Simulation summary

r2SCAN+rVV10 predicts that the reaction OH* + H2S → SH* + H2O (surface group's replacement) on hydroxylated anatase-phase TiO2 (001), terminal OH site density 4.7 per nm² (1.28 nm² surface cell) has a H-O distance at the transition state (a bond that the reaction forms) of 1.37 Å, a Ti-S distance at the transition state (a bond that the reaction forms) of 2.57 Å, a S-H distance at the transition state (a bond that the reaction breaks) of 1.52 Å, a Ti-O distance at the transition state (a bond that the reaction breaks) of 2.36 Å and a lower bound on the transition state's imaginary frequency of 612 cm-1.